- tetragonal YBiSe₂ (P4/mmm, #123): PBEsol density 7.307 g/cm³, mean distance to the nearest neighbour 2.943 Å, mean distance from Bi to its 6 nearest neighbours 2.959 Å, mean distance from Y to its 6 nearest neighbours 2.959 Å
- tetragonal Al₃PAs₂ (I4̄m2, #119): PET-OMAD-S (machine-learned potential) lowest optical phonon at the zone centre (negative if imaginary) 83.19 cm⁻¹